Simulation summary

At the r2SCAN+rVV10 level, ZrSi3C3Sn [P3m1] shows a calculated band gap of 0.0 eV. At the WC level, Ga3AlP3As [Cm] (+3% uniaxial strain along [010], other dimensions held) shows a hole mass (harmonic mean over directions) of 0.185 m_e, an energy relative to the unstrained cell of 8.631 meV/atom and a uniaxial stress, positive in tension of 4.311 GPa. According to GGA-PBE, FeNiB [Fmmm] (-3% biaxial strain in the (010) plane, other dimensions held) has a calculated band gap of 0.0 eV. According to GGA-PBE, Mn2IrSi2 [Pnnm] has a lattice constant a of 7.595 Å, a lattice constant b of 10.53 Å and a lattice constant c of 3.389 Å.